DFT results

Within rev-vdW-DF2, Hf(NH)F₃(a) → Hf(NH)F₂(a) + F(a) on HfN(100)-Hf/N is found to have a TS Hf···F distance (bond cleavage) of 3.58 Å, a magnitude of the imaginary vibrational wavenumber at the saddle point, slab kept rigid of 79 1/cm, a Bader charge on the adsorbate in the transition state (net) of -1.36 e and a ZPE difference between transition state and initial state of -0.02 eV.